| compound | case | theory | remark | E_rem, lowest value among the sites found, any ligands sourced from the surface [eV] |
|---|---|---|---|---|
| monolayer MoS2 + 5.7 F/nm² adsorbed | removal of one surface atom as S2F(g), 1.40 nm² surface cell | HSE06//r2SCAN+rVV10 | not checked against measurements; a rebuilt layer, which a real surface needn't reach; an upper bound | -0.48 |
| w-ZnO(10-10) (wurtzite) following HF adsorption on the clean surface to θ = 6.0 nm⁻² | removal of one surface atom as H2O(g), 1.34 nm² surface cell | RPBE//r2SCAN+rVV10 | not checked against measurements; a rebuilt layer, which a real surface needn't reach; an upper bound | 0.95 |
| surface obtained by adsorbing 2.7 HF per nm² on bare a-Al2O3 | removal of one surface atom as AlF3(g), 1.11 nm² surface cell | RPBE//r2SCAN+rVV10 | not checked against measurements; a rebuilt layer, which a real surface needn't reach; an upper bound; one patch of a glass that a learned potential made | 4.05 |
| rearranged form of bare C54-TiSi2(001), after adsorbing 7.7 H per nm² | removal of one surface atom as Ti(g), 1.57 nm² surface cell | RPBE//r2SCAN+rVV10 | not checked against measurements; a rebuilt layer, which a real surface needn't reach; an upper bound | 7.12 |
| surface formed by adsorbing HF on bare MgO(100) at an areal density of 5.7 nm⁻² | removal of one surface atom as H2O(g), 1.41 nm² surface cell | r2SCAN+rVV10 | not checked against measurements; a rebuilt layer, which a real surface needn't reach; an upper bound | 3.88 |
| I-covered Ir(111) at a coverage of 5.2 I atoms/nm², starting from the clean surface | removal of one surface atom as IrI3(g), 0.76 nm² surface cell | r2SCAN+rVV10 | not checked against measurements; an upper bound | 9.85 |
| β-Si3N4(0001) precovered with 6.0 F nm⁻² and 6.0 NH nm⁻², with a further 2.7 HF nm⁻² adsorbed | removal of one surface atom as NH3(g), 1.50 nm² surface cell | HSE06//r2SCAN+rVV10 | not checked against measurements; a rebuilt layer, which a real surface needn't reach; an upper bound | 7.09 |
| Si(110)-H surface (one H on each top Si atom) at an adsorbed HCl coverage of 0.8 per nm² | removal of one surface atom as SiCl(g), 1.25 nm² surface cell | RPBE//r2SCAN+rVV10 | not checked against measurements; a rebuilt layer, which a real surface needn't reach; an upper bound | 4.50 |
| Si0.5Ge0.5(100), with OH on each dimer's Si and H on its Ge, on alternate sides of the row, after replacing 2.4 OH per nm² by F | removal of one surface atom as SiF(g), 1.23 nm² surface cell | rev-vdW-DF2//r2SCAN+rVV10 | not checked against measurements; an upper bound; one random arrangement of the alloy | 5.05 |
| Br-covered Au(100) at a coverage of 17.8 Br atoms/nm², starting from the clean surface | removal of one surface atom as AuBr2(g), 1.34 nm² surface cell | RPBE//r2SCAN+rVV10 | not checked against measurements; a rebuilt layer, which a real surface needn't reach; an upper bound | -1.28 |
| RuAl (110) surface, bare before adsorption, with 16.0 × 10¹⁴ O atoms/cm² adsorbed | removal of one surface atom as AlO(g), 1.00 nm² surface cell | rev-vdW-DF2//r2SCAN+rVV10 | not checked against measurements; a rebuilt layer, which a real surface needn't reach; an upper bound; r2SCAN+rVV10's magnetism here may be an artefact | 6.94 |
| Br-covered Al(111) at a coverage of 7.3 Br atoms/nm², starting from the clean surface | removal of one surface atom as AlBr3(g), 0.83 nm² surface cell | RPBE//r2SCAN+rVV10 | not checked against measurements; a rebuilt layer, which a real surface needn't reach; an upper bound | 0.25 |